First-principles data

compound, symmetry, system, theory, result
trigonal BiPdSbO6, P312, -, r2SCAN's bands fitted to HSE06's (with spin-orbit coupling), E_g of the adopted band structure in HSE06 with spin-orbit interaction 1.61 eV
SrAl2O4, P21/m, -, r2SCAN meta-GGA, total magnetic moment per atom 0.00 μB per atom
Zn3GaAlO6, R3m, -, r2SCAN meta-GGA, shear modulus μ 56 GPa; Young's modulus 152 GPa
orthorhombic CuSbS, Pmn21, -, r2SCAN meta-GGA, cell volume per atom 19.7 Å3/atom
trigonal RbSbTeO6, P312, -, G0W0 with spin-orbit coupling, computed E_gap 5.70 eV
monoclinic Cr5Se8, C2/m, (42-3) surface plane, r2SCAN meta-GGA, surface energy per unit area 0.53 J m⁻²
tetragonal Na2BaGeO4, I-42m, -, HSE06 hybrid DFT, computed E_gap 5.29 eV
hexagonal Dy6TlSi2, P-62m, -, r2SCAN meta-GGA, shear modulus μ 39 GPa; Young's modulus 98 GPa
wadsleyite-type Mn2GeO4, -, -, r2SCAN meta-GGA, total magnetic moment per atom 0.00 μB per atom
tetragonal Sr4V3O10, I4/mmm, -, r2SCAN meta-GGA, incompressibility 169 GPa
CaFeTeO6, P312, -, r2SCAN+U, formation energy per atom -1.82 eV/atom
MoTeSe, Cm, -, r2SCAN+rVV10, cell volume per atom 23.3 Å3/atom